Calculated properties

When Zr_Hf-Zr_Hf in monoclinic HfO2 (net spin 0 μB at charge 0 and 1 μB at charge -1) is calculated with DD-r2SCAN (remark: such values missed their lab check), the relaxation energy (charge 0, from the geometry of charge -1) is 1.00 eV, the Huang Rhys factor (charge 0, from the geometry of charge -1) is 23, the effective phonon energy (charge 0, along the 0/-1 configuration coordinate) is 37 meV and the effective phonon energy (charge -1, along the 0/-1 configuration coordinate) is 34 meV. We ran HSE06 hybrid DFT on Ru_Si in 4H-SiC (on the hexagonal site of Si, net spin 1 μB at charge +1 and 0 μB at charge 0) (remark: such values missed their lab check) and found that its relaxation energy (charge +1, from the geometry of charge 0) is 0.24 eV, its Huang Rhys factor (charge +1, from the geometry of charge 0) is 2.9, its effective phonon energy (charge +1, along the +1/0 configuration coordinate) is 71 meV, its relaxation energy (charge 0, from the geometry of charge +1) is 0.24 eV, its Huang Rhys factor (charge 0, from the geometry of charge +1) is 2.9 and its effective phonon energy (charge 0, along the +1/0 configuration coordinate) is 72 meV.